Calculated properties

amorphous InGaZnO4 (cooled at 270 K/ps), 24 Ga atoms, defect-free, quenched sample 1
functional: r2SCAN with semicore states
remark: such values missed their lab check; a learned potential made the glass
site-averaged absolute value of C_Q for ⁷¹Ga (all Ga sites): 18.0 MHz
mean absolute ⁷¹Ga quadrupolar coupling constant C_Q over the 18 sites coordinated by 4 O atoms: 19.8 MHz
mean absolute ⁷¹Ga quadrupolar coupling constant C_Q over the 5 sites coordinated by 5 O atoms: 13.8 MHz